With r2SCAN+rVV10, we obtain for an Al atom (in C3H11AlN; bonded to 2 H and N, and to 3 Mo of the surface) of reacted AlH3(NMe3) (split into C3H11AlN (on Mo) and H (on Mo)) on clean Mo(110) (adsorbed at a surface density of 0.89 × 10¹⁴ per cm²) (remark: other products may be lower) a min. Al-H bond distance of 1.80 Å, an Al-H bond length (max) of 1.81 Å, an Al–N bond length of 1.99 Å, a smallest r(Al–Mo) to a substrate atom of 2.55 Å, a largest Al(adsorbate)–Mo(surface) bond distance of 2.67 Å and a height above the topmost non-hydrogen atom of the adsorbate-free surface of 2.0 Å.